DFT results

According to r2SCAN, Si-substituted Ni site at the metastable NiAl(110)–N-terminal wurtzite AlN(000-1) coincidence-lattice interface (energetically preferred site, 0.93 nm² of interface per solute atom, 8:11 surface cells matched at 12.4°, mismatch strain of 3.7% and -2.7% taken up by AlN) (remark: an idealized interface, with no sites tried inside the AlN; the clean interface may be only metastable) has a minimum Si-N distance from the solute of 1.85 Å, a minimum Si-Ni distance from the solute of 2.27 Å, a Q_Bader(Si solute) of 0.46 e and an atomic volume of the Si solute (Voronoi) of 13.6 Å^3.